r²SCAN predicts that N-site O in Sc3GeN2 [P63/mmc] (1 in 12) has a lattice parameter along the a axis of 3.224 Å, a lattice constant c of 18.61 Å, an average of the 6 shortest interatomic distances from the doping site of 2.277 Å and a per-atom volume change ΔV/V_0 of -0.183 %.